Computed values

formula & case & theory & remark & result \\
\hline
the reaction CHCHCHC* + O* → CCHCHC* + OH* on Rh(100) & - & rev-vdW-DF2 & - & breaking C-H bond distance at the TS 1.35 angstrom; length of the forming H-O bond in the transition state 1.34 angstrom; absolute value of the transition-state imaginary frequency, frozen slab 1559 cm-1; net atomic Bader charges summed over the adsorbate in the transition state -1.17 e; ZPE correction to the forward barrier -0.11 eV \\
H* release from Mo((CH3)3CN)2(N(CH3)2)2* to form Mo(CH3C(CH2)(CH3)N)((CH3)3CN)(N(CH3)2)2* on Mo(321) bearing a coadsorbed B layer of 16.2 atoms per nm² & 1.67 nm² cell & rev-vdW-DF2 & the barrier may be far too high, as the path may not begin at the reactant's lowest pose & breaking C-H bond distance at the TS 1.58 angstrom; absolute value of the transition-state imaginary frequency, frozen slab 1046 cm-1; net atomic Bader charges summed over the adsorbate in the transition state -1.28 e; ZPE correction to the forward barrier -0.21 eV \\